DFT results

According to transition-state theory on r2SCAN+rVV10, the reaction Si-O + CH3OH → Si-OCH3 + H-O of one molecule with one Si-O bond in B- and P-doped silica glass with B:P:Si = 3:2:14 (simulated as Si28B6P4O75) (single typical site: bond length 1.61 Å, Si under attack with 4 O neighbors, departing O with 2 Si neighbors and a bond angle of 137°) (remark: not checked against measurements; the glass is a bond-switching model; may be several orders of magnitude too high; the highest of 2 saddles; no tunnelling or back reaction) has a log10 of the rate constant in s⁻¹ (once the molecule is beside the bond, 25 °C) of -12.7 and a log10 of the rate per bond in s⁻¹ (in equilibrium with the gas at 1 bar, 25 °C) of -25.4.
According to rev-vdW-DF2 + harmonic transition-state theory, outward diffusion of O at the Ru(0001) surface (the most weakly bound atom of an adsorbed layer of 15.7 O atoms/nm² (9 per cell), with the others left on the surface, from its most stable site up to 2.15 Å deep to that on the surface) (remark: not checked against measurements) has a log10 of the rate constant in s⁻¹ (200 °C) of -13.3, a log10 of the rate constant in s⁻¹ (300 °C) of -8.7 and a log10 of the rate constant in s⁻¹ (400 °C) of -5.5.
According to RPBE + harmonic transition-state theory on rescaled rev-vdW-DF2 geometries and vibrations, outward diffusion of F at the Si-terminated PtSi(011) surface (axes b < a < c, 1.3 F atoms/nm², from its most stable site up to 2.37 Å deep to that on the surface) (remark: not checked against measurements; the saddle leads to a state with a displaced host atom) has a log10 of the rate constant in s⁻¹ (200 °C) of -0.2, a log10 of the rate constant in s⁻¹ (300 °C) of 2.0 and a log10 of the rate constant in s⁻¹ (400 °C) of 3.6.
At the BEEF-vdW + harmonic transition-state theory on rescaled rev-vdW-DF2 geometries and vibrations level, H out-diffusion at the ferromagnetic Ni(111) surface (most weakly bound H of a 10.5 atoms/nm² adlayer (5 per cell), others left on the surface, from its most stable site ≤2.15 Å deep to the most stable surface site, no tunneling) (remark: not checked against measurements) shows a log10 of the rate constant in s⁻¹ (200 °C) of 9.9, a log10 of the rate constant in s⁻¹ (300 °C) of 10.5 and a log10 of the rate constant in s⁻¹ (400 °C) of 10.8.